Compound; Space group; Functional; Result
monoclinic ordered Cs2Te1.5Se0.5S; Pm, #6; r2SCAN+rVV10; calculated min. direct gap 1.10 eV
tetragonal ordered Cs0.5K0.5I; P4/mmm, #123; HSE06; calculated min. direct gap 4.78 eV
Na3VOS3; R3m; HSE06+D3; "calculated min. direct gap 2.57 eV; calculated density 2.60 g/cc; signed distance to the hull of all other phases (positive above) 90 meV atom⁻¹"
Tl2AlHf(AsO4)3; P213; HSE06; calculated min. direct gap 5.34 eV
triclinic BaTi6O13; P-1, #2; HSE06; calculated min. direct gap 4.34 eV
orthorhombic Li2ZnZrSb8O16; C222, #21; r2SCAN+rVV10; calculated min. direct gap 2.73 eV
trigonal ordered BeSe0.8S0.2; P3m1, #156; HSE06; calculated min. direct gap 4.23 eV
rhombohedral LuZn2AuTe4; R3m, #160; r2SCAN+rVV10; calculated min. direct gap 1.22 eV